Simulation summary

* Cu2SeBr in R3m, no. 160, S_Br, 1 in every 7 substituted: PET-OMAD-S (machine-learned potential) substitution energy 0.17 eV
* ordered Ge0.5Si0.5O2 in P2_1/c, no. 14, (001) face, film 4.7 angstroms in thickness: DFT-PBE surface energy 0.68 J/m2
* CsCrS2 in R-3m, (11-20) surface, 7.3 Å film: DFT-PBEsol electron affinity 2.59 eV
* fluorite-type LuH2 in Fm-3m, no. 225, C_i⁰, 24-site supercell: DFT-r2SCAN density of states within about 0.4 eV of the Fermi level 0.121 states/eV per atom
* GaAl2N3 in P2, no. 3, H_i⁰, pure-element reservoirs, 24-atom supercell: PET-OMAD-S (machine-learned potential) formation energy 1.72 eV
* IrSbTe in Pca21, (100) surface, 9.6 Å film: HSE06@PBE (remark: doubtful: the step to a band edge, which was taken from another method's bands, may not hold here) calculated smallest direct gap 0.712 eV
* ordered CoGa0.5Al0.5, film with its surfaces parallel to the (110) planes, approximately 8 Å thick, with In on the outermost Al sites: DFT-PBEsol calculated band gap 0.00 eV
* ordered Sn0.4Si0.6C in Cm, no. 8: DFT-r2SCAN calculated widest gap near the Fermi level 1.377 eV, calculated gap between filled and empty levels 1.377 eV